Simulation summary

Q: What does HSE06 on r²SCAN geometries give for an O atom (neighbours Ga at 1.83 Å (which has 4 O), In at 2.07 Å (5 O), Zn at 2.31 Å (5 O); 2.54 Å from the defect) at interstitial H (charge -1; as H on metal; nearest metals Zn at 1.6 Å, Zn at 1.8 Å, Ga at 2.8 Å, Ga at 3.0 Å and In at 3.1 Å) in amorphous InGaZnO₄ quenched at 3 K/ps (remark: such values missed their lab check; a learned potential made the glass; usually not the lowest form at this charge)?
A: The C_Q(¹⁷O) is -4.98 MHz and the EFG tensor asymmetry is 0.85.

Task: estimate the HSE06 ΔSCF on r²SCAN+rVV10 geometries result for a surface N atom (bonded to H and Si, and to Si of the adsorbate; level with the adsorbate-free surface's top heavy atom) beside the adsorbed product of the step N-H* + SiMe3(NMe2) → N-SiMe3* + HNMe2 on (101) surface of α-cristobalite SiO₂ with NH₂ at a coverage of 4.9 nm⁻² (surface concentration Γ = 0.61 nm⁻²) (remark: its lab check passed, but had no case like this; one of several forms of this termination; the surface is metastable, as it has a lower form; the product may have lower forms).
Answer: EB(N 1s) (adsorbate-free surface E_vac = 0, calibrated to one experimental line) 402.10 eV

Q: What does r²SCAN+rVV10 give for the etch step *HfF5 + *O + HF(g) + H2O(g) → *HfF5-F + *O-H + H2O(g) (HF splitting its H-F bond over HfF5 and O, with H2O as the proton's relay) on F-terminated m-HfO₂(1̄11) (18.3 F nm⁻²) (1.31 nm² supercell) (remark: other bonds change too; the saddle covers only a later part of the step; the saddle may be that of another motion; the surface is metastable, as it has a lower form)?
A: The ΔE_ZPE for the forward barrier, taken from the beginning of the path is -0.05 eV and the zero-point energy correction to the transition-state energy, relative to the separated reactants is 0.19 eV.